DFT results

[HISS] F on O's site in amorphous InGaZnO4 of low density (5.53 g/cm³), at an O site originally bonded to Ga at 1.90 Å, In at 2.25 Å, In at 2.25 Å, In at 2.32 Å (remark: a learned potential made the glass; not checked against measurements; one site in one model; includes a lasting rearrangement of the glass; a lower form of another sort isn't counted): transition level below conduction band (+1/-1) = -0.64 eV